{"formula": "CNC(CH2)NC adsorbed on the Ru(0001) surface precovered with 7.9 × 10^14 CH/cm²", "case": "supercell area of 1.02 nm²", "xc": "rev-vdW-DF2", "remark": "the layer rearranges into a lower form than its reference; the layer has a lower arrangement that the search missed", "sum of net atomic Bader charges over the adsorbate [e]": -1.21, "Δφ on adsorption [eV]": 0.01, "top harmonic vibrational frequency of the adsorbed species [cm^-1]": 3104}